{"compound": "cavoite (V3CaO7)", "system": "(201)-oriented surface, top layer O (out of VO), then O, CaO2, CaVO2, V (out of VO) and 2 O", "method": "r2SCAN+U", "γ_surf [J m⁻²]": 0.8}
{"compound": "B27 hafnium monoboride", "system": "V_Hf^{×} defect, Hf-rich", "method": "r2SCAN", "unrelaxed defect formation energy [eV]": 5.31}
{"compound": "EuSn3", "space_group": "Pm-3m", "system": "(110) surface, ending in EuSn over 2 Sn", "method": "r2SCAN", "E_vac − E_F [eV]": 3.2}
{"compound": "CdCu2GeTe4", "space_group": "I-42m, #121", "system": "Al_Ge defect", "method": "HSE06", "(0/1−) defect level above the top of the valence band [eV]": 0.04, "(0/1−) defect level below the bottom of the conduction band [eV]": 0.65}